DFT results

When Ba2CaBi2 (Ibam, #72) is calculated with r2SCAN+rVV10, the hole mass (along b) is 0.23 m_e, the hole mass (along c) is 0.29 m_e and the hole mass (along a) is 2.2 m_e.
When YAuTe2 (Cm, #8) is calculated with r2SCAN+rVV10, the formation energy is -1.02 eV per atom.
We ran r²SCAN on Mn2FeNi (P4mm, #99) and found that its states at the Fermi level per eV per atom of its element (Mn 3d) is 0.24, its states at the Fermi level per eV per atom of its element (Fe 3d) is 0.46 and its states at the Fermi level per eV per atom of its element (Ni 3d) is 0.26.
When Zn4MnO5 (Cm, #8) is calculated with r2SCAN+U, the electron effective mass is 0.23 electron masses.
We ran r²SCAN on Sr3AlSi3 (C2/m, #12) and found that its elastic constant (C46) is 1.5 GPa.
We ran r²SCAN on MgZrRh (P4/nmm) and found that its unscreened plasma energy of free electrons is 3.59 eV, its least unscreened plasma energy over polarisations is 2.85 eV, its lowest plasmon is 11.79 eV, its sunlight absorbed by an opaque piece is 43 %, its daylight through a 10 nm film is 19 % and its width of hyperbolic range is 0.00 eV.
When MgNiPt2O6 (Cmmm) is calculated with r2SCAN+U, the quadrupole coupling size (Ni) is 70.6 MHz and the highest NQR line (Ni) is 35.3 MHz.
We ran r²SCAN on YbGa4Ge2 (I4cm) and found that its interband ε2 (3 eV) is 24 and its interband ε2 (5 eV) is 5.8.
When Sr6N3Cl2F (P-3m1, #164) is calculated with r²SCAN, the electron density of states mass is 0.64 m_e, the effective density of conduction states at 300 K is 1.3e+19 per cm³, the distance to the next conduction band is 0.29 eV, the hole mass is 12 m_e, the hole density of states mass is 19 m_e and the effective density of valence states at 300 K is 2.1e+21 per cm³.
When Sc2Hf2C3 (C2/m, #12) is calculated with r²SCAN, the shear modulus is 119 GPa, the Young's modulus is 285 GPa, the Poisson ratio is 0.19, the density is 7.86 g/cm³, the hydrostatic bulk modulus is 153 GPa and the universal anisotropy index is 0.07.
When Sr2CaLaIr (P4/mmm, #123) is calculated with r²SCAN, the field gradient Vzz (Sr) is -8.68 ×10²¹ V/m², the field gradient's asymmetry (Sr) is 0.07, the quadrupole coupling size (Sr) is 64.0 MHz, the highest NQR line (Sr) is 10.7 MHz, the field gradient Vzz (Ca) is 0.65 ×10²¹ V/m² and the field gradient's asymmetry (Ca) is 0.00.
We ran r2SCAN+U+rVV10 on CrICl2 (C2/m, #12) and found that its hole density of states mass is 5.5 m_e, its effective density of valence states at 300 K is 3.2e+20 per cm³ and its distance to the next valence band of its spin is 0.05 eV.
We ran r²SCAN on BiInTaO6 (P42nm, #102) and found that its mean Bader charge (Bi) is 2.27 e, its mean Bader charge (In) is 2.04 e, its mean Bader charge (Ta) is 3.03 e and its mean Bader charge (O) is -1.22 e.
When the Mössbauer signal from 119Sn nuclei in Sr2SnN2 (Cmce, #64) is calculated with r²SCAN, the isomer shift against CaSnO3 or SnO2 (Sn) is 1.76 mm/s, the quadrupole splitting (Sn) is -1.86 mm/s, the field gradient Vzz (Sn) is 22.2 ×10²¹ V/m² and the field gradient's asymmetry (Sn) is 0.27.
We ran r2SCAN+rVV10 on CsScP2Se3S4 (C2) and found that its hole mass (at 5° from [101]) is 1.0 m_e, its hole mass (at 20° from [10−1]) is 2.5 m_e and its hole mass (along b) is 5.5 m_e.
We ran r2SCAN+U+rVV10 shifted to the HSE06 gap on FrTi2Br7 (P21/m, #11) and found that its refractive index at long wavelengths is 1.98, its electronic permittivity is 3.92, its refractive index at 589 nm is 2.06, its birefringence at long wavelengths is 0.109, its birefringence at 589 nm is 0.144 and its onset of direct absorption at 1 per μm is 2.74 eV.
When Ca2(BO3)(OH)·H2O (P1, #1) is calculated with r2SCAN shifted to the HSE06 gap, the refractive index at long wavelengths is 1.60, the electronic permittivity is 2.56, the refractive index at 589 nm is 1.61, the birefringence at long wavelengths is 0.045, the birefringence at 589 nm is 0.047 and the Abbe number is 63.
When Ba2PF (P3m1) is calculated with r2SCAN+rVV10, the field gradient Vzz (P) is 1.73 ×10²¹ V/m², the field gradient's asymmetry (P) is 0.00, the field gradient Vzz (F) is -1.37 ×10²¹ V/m² and the field gradient's asymmetry (F) is 0.00.
We ran r²SCAN on Cu3Ga (Imm2, #44) and found that its mean Bader basin volume (Cu) is 12.0 Å³ and its mean Bader basin volume (Ga) is 12.9 Å³.
We ran r²SCAN on Cr3RhP4 (Pm) and found that its log moment slope with log volume is 1.62 and its hydrostatic bulk modulus is 109 GPa.
When NiMnTe (F-43m) is calculated with r²SCAN, the site moments (Ni) is 0.53 μB, the site moments (Mn) is 4.12 μB and the site moments (Te) is 0.11 μB.
We ran r2SCAN+rVV10 on CsCuUS4 (P21/m, #11) and found that its sizes of spin moments (with spin-orbit coupling, U) is 1.24 μB and its net spin moment (with spin-orbit coupling) is 1.17 μB per formula unit.
We ran r²SCAN on Zr4FeCoAs2 (Pm, #6) and found that its largest spin moment within a sphere is 2.17 μB.
We ran r2SCAN+rVV10 on IrBi4 (I41/a) and found that its width of hyperbolic range is 0.00 eV and its mean interband ε2 from 800 to 2500 nm is 52.